Computed values

Formula & Symmetry & System & Method & Remark & Result \\
\hline
HfSiO4 & I41/amd & B on Si's site next to P on Si's site, charge -1, spin 1/2, about C1 symmetry, nucleus: O with 1 P at 1.68 Å and 2 Hf at 2.11 to 2.14 Å, 1.68 Å from the atom with the most spin & DD-PBE0 on HSE06 geometries & this charge is never the stable one & isotropic ¹⁷O hyperfine constant A$_{iso}$ -150 MHz; ¹⁷O dipolar hyperfine coupling T (A∥ = a$_{iso}$ + 2T) -27.0 MHz; eQV_zz/h at the ¹⁷O nucleus -4.32 MHz; N↑ − N↓ in the atom's Voronoi cell 0.169 electrons \\
bixbyite In$_2$O$_3$ & Ia-3, cubic & bromine-for-oxygen substitution, charge +2, spin 1/2, about C1 symmetry, nucleus: O with 4 In at 2.27 to 2.54 Å and 1 Br at 2.36 Å, with the most spin & r²SCAN on HSE06 geometries & in a test radical the isotropic part was over 25% off the all-electron value & isotropic ¹⁷O hyperfine constant A$_{iso}$ -95.1 MHz; ¹⁷O dipolar hyperfine coupling T (A∥ = a$_{iso}$ + 2T) -91.0 MHz \\
monoclinic HfO2 & P21/c & Ti on Hf's site next to interstitial O, charge +1, spin 1/2, about C1 symmetry, nucleus: O with 2 Hf at 2.05 to 2.07 Å and 1 Ti at 2.08 Å, 3.19 Å from the atom with the most spin & r²SCAN on HSE06 geometries & in a test radical the isotropic part was over 25% off the all-electron value & isotropic ¹⁷O hyperfine constant A$_{iso}$ -4.78 MHz; ¹⁷O dipolar hyperfine coupling T (A∥ = a$_{iso}$ + 2T) -2.95 MHz \\
rutile SnO$_2$ & P4$_2$/mnm, tetragonal & zinc-for-tin substitution adjacent to an aluminum-for-tin substitution, charge -2, spin 1/2, about Cs symmetry, nucleus: O with 1 Al at 2.01 Å and 1 Sn at 2.15 Å, with the most spin & HSE06 & - & isotropic ¹⁷O hyperfine constant A$_{iso}$ -51.4 MHz; ¹⁷O dipolar hyperfine coupling T (A∥ = a$_{iso}$ + 2T) -134 MHz; eQV_zz/h at the ¹⁷O nucleus -14.3 MHz; EFG asymmetry parameter η 0.41; N↑ − N↓ in the atom's Voronoi cell 0.922 electrons; s contribution to the site's PAW-sphere spin magnetisation 0.013 electrons \\